DFT results

A-type La$_{2}$O$_{3}$, tungsten at the lanthanum position, chemical potentials referenced to the elemental phases by r²SCAN with HSE06 band edges (remark: not checked against measurements) → defect formation energy at mid-gap 4.08 eV, thermodynamically stable charge state at E$_{F}$ = E$_{VBM}$ + E$_{g}$/2 3 e
surface-bound Si(CH$_{3}$)$_{3}$(OC(CH$_{3}$)(CHC(CH$_{3}$)(O))) on Ir(111) by detailed balance with unit sticking on optB88-vdW//rev-vdW-DF2 (remark: the same calculation in rev-vdW-DF2 missed its lab check on binding energies) → log10 k$_{des}$ (s⁻¹) at 200 °C -2.5, log10 k$_{des}$ (s⁻¹) at 300 °C 1.6, log10 k$_{des}$ (s⁻¹) at 400 °C 4.4